{"compound": "Ti2Mn3Ge", "space_group": "R-3m, rhombohedral", "method": "r2SCAN", "modulus of elasticity in shear [GPa]": 97, "elastic modulus [GPa]": 217}